| compound | space group | case | theory | remark | result |
|---|---|---|---|---|---|
| NiSi2 | Fm-3m | Au substituting for Ni, 1 in 8 | LDA | - | substitutional energy 2.56 eV |
| K₂PtH₄ (potassium platinum hydride) | No. 139 | (1 0 0) surface plane, 11.3 Å thin film | PET-OMat-S (machine-learned potential) | - | surface energy γ 0.21 J/m^2 |
| BiSb₃Se₂Te₄ | No. 8 | freestanding sheet, 1-layer | PBE+D3(BJ) | - | cleavage energy Ecl 0.44 J/m^2 |
| LiSn2As2 | R-3m | (11-20) surface, 4.0 Å film | r2SCAN | - | electron work function 4.19 eV |
| CoAgAl₂ intermetallic | No. 123 | Zn incorporated on the Al sublattice (Zn_Al), substituted fraction x = 1/16 | PBEsol | - | mean density of states in a window of roughly ±0.4 eV centred on EF 0.385 states/eV per atom; spin polarisation of the electronic states near the Fermi level 7.90 %; total spin moment ms of the cell 3.798 μ_B; maximum local spin moment 0.512 μ_B |
| hexagonal Pd₂Si | - | (10-10) surface plane, 16.8 Å thin film | PBEsol | - | mean density of states in a window of roughly ±0.2 eV centred on EF 0.226 states/eV per atom |
| Zn2SSe | P3m1 | (11-20) surface, 5.8 Å film | PBEsol | - | electron affinity 3.52 eV |
| 3R-CuRhO₂ | - | (10-10) surface plane, 4.4 Å thin film | PBE | doubtful: it includes the strain energy of another functional's geometry | surface energy γ 0.91 J/m^2 |
| GaAlNAs | P3m1 | - | optB88-vdW | - | mean density of states in a window of roughly ±0.2 eV centred on EF 0.146 states/eV per atom |
| Zr₂Au intermetallic | No. 139 | (1 0 0) surface plane, 5.0 Å thin film | PET-MAD-S 1.6 (machine-learned potential) | - | surface energy γ 2.00 J/m^2 |
| CuAl intermetallic | - | (110)-oriented film, roughly 10 Å in thickness, outermost Al sites occupied by Au | PBE | - | mean NN distance 2.572 angstrom; thickness between the outermost atoms 8.025 angstrom; nearest-neighbour separation between a substitutional atom and the host film 2.628 angstrom |
| MgZn₃S₃Te | No. 38 | - | PBE | - | atomic volume 23.1 Å³/atom |
| Pt2Al3 | P-3m1 | (10-10) surface, 7.3 Å film | PBEsol | - | electron work function 4.76 eV |
| In₃Al₃As₂PBi₃ | No. 8 | - | PBE | - | compression modulus 44 GPa |
| Sc₃In₂GaN₆ (scandium indium gallium nitride) | No. 156 | - | PBEsol | - | compression modulus 137 GPa |
| RuNiAl₂ intermetallic | No. 123 | (1 1 0) surface plane, 4.2 Å thin film | PBEsol | - | surface energy γ 2.31 J/m^2 |